Calculated properties

r2SCAN+rVV10 run on SiO2(101) (α-cristobalite, 4.9 single silanols/nm²), band of the O-H stretch of weakly hydrogen-bonded OH bonded to Si (the lower in wavenumber of 2 such; 2 modes per cell) at the reacting site before the step O-H* + SiMe2(NMe2)2 → O-SiMe(NMe2)2* + CH4, 1.6 nm² surface cell (remark: such values missed their lab check in r2SCAN+rVV10) finished: ω_harm (intensity-weighted mean) = 3697 cm^-1, harmonic frequency of the deuterated isotopologue (D replacing H) = 2693 cm^-1
LAK ΔSCF on r2SCAN geometries run on metal-insulator-metal stack (monoclinic HfO2(001), Ti3AlC(001) electrodes), Ti atom (bonded to 1 H at 2.03 Å, 2 C at 2.10 to 2.11 Å and 2 Al at 2.80 to 2.96 Å; bonded to the added H; 4.1 Å into the electrode from the electrode's other outer plane) at interstitial H (4.1 Å into the electrode from the electrode's outer plane) in a stack (remark: atoms' shifts narrowly missed their lab check; one small model of the interface; the stack's own moments are left out) finished: Ti 2p3/2 core-electron binding energy (CEBE) from the Fermi level, with one-line calibration to experiment = 454.14 eV, ΔBE of Ti 2p (reference: mean line inside the electrode, defect absent) = 0.03 eV
r2SCAN with half a core hole run on non-crystalline In-Zn oxide of metal composition In:Zn = 1:3, O atom (of a hydroxyl; neighbours Zn at 1.97 Å (which has 4 O), Zn at 2.07 Å (4 O), In at 2.27 Å (5 O); H at 0.969 Å; 0.97 Å from the defect) at interstitial H (charge +1; as a hydroxyl; nearest metals Zn at 2.4 Å, Zn at 2.5 Å, Zn at 2.7 Å, In at 2.8 Å and Zn at 3.0 Å), broadening = 1 eV, energy calibrated to expt. ZnO peak (remark: not checked against measurements; a learned potential made the glass) finished: oxygen K-edge photoabsorption cross section at peak 1 of 3 = 1.15 Mb, X-ray absorption cross-section σ at the 2nd of 3 O K-edge peaks = 1.19 Mb, σ_abs at the 3rd of 3 O K-edge peaks = 0.66 Mb
DFT-r2SCAN run on ZB GaAs, v_Ga–O_As center, total magnetic moment 2 μB for q = 0 and 1 μB for q = -1 (remark: such values missed their lab check) finished: effective vibrational energy ħΩ of the charge 0 state along the 0/-1 configuration coordinate = 9 meV, Franck–Condon relaxation energy in charge state -1 after a vertical transition from charge state 0 = 0.10 eV, electron–phonon coupling strength (Huang–Rhys factor) in charge state -1, from the geometry of charge state 0 = 7.5, effective vibrational energy ħΩ of the charge -1 state along the 0/-1 configuration coordinate = 13 meV, emission linewidth at 0 K for electron capture by the 0 charge state = 0.11 eV
DFT-HSE06 run on Zn3MgSe4 (P-43m), Ge_Zn, ordered alloy (remark: a charge may not be stable; the host's gap may be too narrow) finished: trap level E_t − E_v (+1/+2) = 1.20 eV, trap depth E_c − E_t (+1/+2) = 1.44 eV, trap level E_t − E_v (0/+1) = 1.39 eV, trap depth E_c − E_t (0/+1) = 1.25 eV
rev-vdW-DF2 run on reaction MoHCp2* → MoCp2* + H* on Si-terminated hexagonal MoSi2(10-11) (remark: this method puts whole depositions too far uphill; the surface itself rearranges) finished: reaction energy with each species adsorbed separately = -0.78 eV
r2SCAN+rVV10 run on a shorted capacitor of polar (Pca21) ZrO2 (001) between Mo(110) electrodes, 8 cation planes thick, bcc Mo strained to fit the film, abrupt single-domain model, polarization counted from cubic fluorite, with 1/2 N added for each outermost cation at its top interface, polarized toward the top interface, planes counted from the interface that the polarization points away from (remark: not checked against measurements) finished: mean cation Bader charge q_Bader in cation plane 1 = 2.44 e, mean cation Bader charge q_Bader in cation plane 2 = 2.68 e, mean cation Bader charge q_Bader in cation plane 3 = 2.68 e, mean cation Bader charge q_Bader in cation plane 4 = 2.68 e, mean cation Bader charge q_Bader in cation plane 5 = 2.68 e, mean cation Bader charge q_Bader in cation plane 6 = 2.68 e
DFT-HSE06 run on sapphire (Al2O3), vanadium replacing Al, total magnetic moment 2 μB for q = 0 and 3 μB for q = -1 (remark: such values missed their lab check) finished: emission linewidth at 0 K for electron capture by the 0 charge state = 0.77 eV, spectral width of the emission at T = 0 K (h⁺ capture, initial q = -1) = 0.76 eV
LAK on r2SCAN geometries run on non-crystalline Ga-Zn oxide of metal composition Ga:Zn = 1:1, Ga atom (bonded to 4 O; 3.72 Å from the defect) at an O vacancy (charge +2; the missing O was bonded to 2 Ga and 1 Zn; nearest metals Ga at 2.0 Å, Ga at 2.4 Å, Zn at 2.7 Å, Ga at 3.5 Å and Ga at 3.7 Å) (remark: such values missed their lab check; a learned potential made the glass) finished: C_Q (e²qQ/h) of ⁷¹Ga = 13.3 MHz
transition-state theory with Eckart tunneling on ωB97M-V//ωB97X-D3(BJ) run on gas-phase abstraction reaction of NbF5 with GeH3 to give NbF4 and GeH3F (remark: not checked against measurements) finished: log₁₀ of the rate coefficient in cm³ molecule⁻¹ s⁻¹ at 100 °C in the high-pressure limit = -16.0, log₁₀ of the rate coefficient in cm³ molecule⁻¹ s⁻¹ at 200 °C in the high-pressure limit = -15.4, log₁₀ of the rate coefficient in cm³ molecule⁻¹ s⁻¹ at 300 °C in the high-pressure limit = -15.1, log₁₀ of the rate coefficient in cm³ molecule⁻¹ s⁻¹ at 400 °C in the high-pressure limit = -14.8
ωB97M-V/SMD//B3LYP-D4 run on aqueous cleavage of the Ge-O bond of Ge(GeH3)3-OH (a cluster model of germanium) by HF2⁻, associative pathway, 3 additional explicit waters, etchant concentration 1 mol/L (remark: this method missed its lab check; the change with temperature is unreliable) finished: overall free-energy barrier ΔG‡ (80 °C, largest climb from the reactants or any earlier minimum) = 50.7 kJ mol⁻¹, log₁₀(k_TST/s⁻¹) per bond (80 °C, [etchant] = 1 M) = 5.4
r2SCAN molecular dynamics run on Si(110), with one H on each top Si atom, recoil ejection of H from the surface, kick 25° from the outward normal at a random open azimuth to the H atom, which has 1 H-Si bond to the surface and is outermost, 1.25 nm² cell at 0 K (remark: not checked against measurements) finished: estimated residual outward kinetic energy of H after escape, for a recoil energy of 3.763 eV = 0.00 eV, estimated residual outward kinetic energy of H after escape, for a recoil energy of 3.97 eV = 0.12 eV, estimated residual outward kinetic energy of H after escape, for a recoil energy of 4.28 eV = 0.33 eV, estimated residual outward kinetic energy of H after escape, for a recoil energy of 5.724 eV = 1.51 eV